First-principles data

WAsS5 [C2/c], on the lattice of WPS5; HSE06; calculated band gap 0.0 eV
B6P3NSb2 [P3m1]; r2SCAN; mean atomic volume 13 Å³/atom
CoTe (cobalt(II) telluride) [I4/m]; optB88-vdW; electronic DOS in a window of about ±0.2 eV centered on the Fermi energy 0.816 states/eV per atom
Pd2CdIn5 [Amm2]; r2SCAN; cell parameter a 8.743 Å; unit cell dimension b 4.005 Å; c-axis lattice parameter 9.802 Å; theoretical density 8.702 g/cm3; average nearest-neighbor distance 2.795 Å; minimum distance from Cd to its nearest neighbors 2.809 Å
Bi8SeS5 [C2/m]; r2SCAN+D3(BJ); cell parameter a 26.75 Å; unit cell dimension b 4.184 Å; c-axis lattice parameter 7.234 Å; theoretical density 7.871 g/cm3; average nearest-neighbor distance 2.868 Å; β (conventional cell) 95.07 degrees
SnGe3Pb6 [I-4m2], (001) plane strained biaxially by +3%; BLYP; electronic DOS in a window of about ±0.2 eV centered on the Fermi energy 0.263 states/eV per atom
YCuNiGe2 [I-4m2]; PBEsol; electronic DOS in a window of about ±0.2 eV centered on the Fermi energy 0.386 states/eV per atom
YPO4 [P6222]; HSE06; theoretical density 2.506 g/cm3; average nearest-neighbor distance 1.625 Å; cell parameter a 5.715 Å; c-axis lattice parameter 12.92 Å; avg. NN distance at the Y site (4 neighbors) 2.110 Å; vs experiment: YPO4 (xenotime, I41/amd): density 4.307 g/cm³ (298 K)
Ca2CuFeO3Se [P4/nmm]; r2SCAN (remark: doubtful: it includes the strain energy of another functional's geometry); E_f -2.1 eV atom⁻¹
RhPdNi2Ge2 [P4mm]; OFR2; electronic DOS in a window of about ±0.2 eV centered on the Fermi energy 0.401 states/eV per atom
SrClI [C2/m], cell parameters taken from CaClI; DSH; calculated band gap 6.3 eV
SnPb5O8 [P-1]; r2SCAN+rVV10; calculated band gap 2.8 eV
Ag2IrI6 [R-3]; BEEF-vdW; electronic DOS in a window of about ±0.2 eV centered on the Fermi energy 1.184 states/eV per atom
ScCo5 [P6/mmm]; r2SCAN; electronic DOS in a window of about ±0.2 eV centered on the Fermi energy 1.064 states/eV per atom; spin polarization near the Fermi level -73.08 %; largest on-site spin moment 1.748 μB
TaGeW2Si2 [Amm2], at 15 GPa; r2SCAN; mean atomic volume 14 Å³/atom
Si4GeSn3 [P3m1], (0001) plane strained biaxially by -0.8%; r2SCAN+D3(BJ); E(ε) − E(0) 1.642 meV/atom; direction-averaged in-plane stress σ_ip (positive for tension) -1.304 GPa
Rh3NiAl4 [P4/mmm]; HISS+SOC; mean atomic volume 13 Å³/atom
HfVO4 [I41md], +1% uniaxial strain along [100]; r2SCAN; c-axis lattice parameter 6.063 Å; theoretical density 7.252 g/cm3; average nearest-neighbor distance 1.939 Å; minimum distance from V to its nearest neighbors 1.905 Å; longest center-to-vertex distance in the V coordination polyhedron 2.030 Å; mean transverse strain ε_trans -0.127 %
CS2 [Pnma]; rVV10; frequency of the lowest Γ-point optical mode (negative values denote imaginary frequencies) 25.44 cm-1
fluorite-type silica; MACE-MPA-0 (machine-learned potential); relative energy E_rel (reference: Pa-3 structure) 583.9 meV/atom
W3MoSe2Te6 [P3m1]; HSE06; calculated band gap 0.7 eV
V4Pd5Pt3 [C2]; LAK (remark: doubtful: it includes the strain energy of another functional's geometry); E_f -0.3 eV atom⁻¹
Ca3Sc2O6 [I4/mmm]; rigid-ion Morse (force field) (remark: without LO-TO splitting); highest Γ-point phonon frequency 844 cm-1
Ba4Sr6PdAu [Pmmm]; PBEsol; mean atomic volume 49 Å³/atom
KLaRu2O6 [P4/mmm]; SevenNet-l3i5 (machine-learned potential); mean atomic volume 13 Å³/atom
Mg2Cu2BiSb [P-4m2]; SevenNet-0 (machine-learned potential); isotropic shear modulus μ (Hill approximation) 19.83 GPa; Hill Young's modulus E_H 54.01 GPa; elastic constant C11 93.02 GPa; elastic constant C12 47.84 GPa; elastic constant C13 54.06 GPa; elastic constant C33 88.16 GPa
Ti3GaVSe8 [R3m]; PBEsol; mean atomic volume 21 Å³/atom
Zr8NiPdGa2 [P422]; MACE-MPA-0 (machine-learned potential); mean atomic volume 20 Å³/atom
In3Ga4Sb6As [Cm]; PET-OMat-S (machine-learned potential); E_f -0.1 eV atom⁻¹
Lu (lutetium) [P6_3/mmc], +0.75% uniaxial strain parallel to [11-20]; vdW-DF2; frequency of the lowest Γ-point optical mode (negative values denote imaginary frequencies) 68.15 cm-1
Mn3Ag11 [C2/m]; SevenNet-l3i5 (machine-learned potential); mean atomic volume 17 Å³/atom
Be2ZnHg5S8 [C2]; HSE06; theoretical density 6.441 g/cm3; average nearest-neighbor distance 2.271 Å; cell parameter a 7.932 Å; unit cell dimension b 11.00 Å; c-axis lattice parameter 7.936 Å; β (conventional cell) 90.01 degrees